Calculated properties

| compound | symmetry | functional | result |
|---|---|---|---|
| Ce3Pr5N8 | R-3m | r2SCAN | net moment without the 4f moments of Pr 0.00 μB per formula unit |
| LaCePr2N4 | P2/m | r2SCAN | net moment without the 4f moments of Pr 0.56 μB per formula unit; magnetisation without the 4f moments of Pr 0.047 T; spin polarisation at Fermi level percent without the 4f moments of Pr 74 |
| Zn₂GdPrAs₂O₂ | P4mm, tetragonal | r2SCAN | net moment without the 4f moments of Pr 0.00 μB per formula unit |
| Pr₂CeRb₃S₆ | C2/m, monoclinic | r2SCAN+rVV10 | net moment without the 4f moments of Pr 1 μB per formula unit; magnetisation without the 4f moments of Pr 0.033 T |